PBE0-D3(BJ)/SMD//B3LYP-D4 gives the aqueous cleavage of the Si-Si bond of Si(OH)-Si under the dimer of a nine-atom cage cut from Si(100) and capped with H (a cluster model of silicon) by F⁻ (plus 3 explicit H2O, etchant conc. 1 M, proceeding associatively) (remark: this method missed its lab check; the change with temperature is unreliable) a decadic logarithm of the Eyring–Polanyi rate per bond in s⁻¹ at 80 °C with etchant at 1 mol dm⁻³ of 2.8.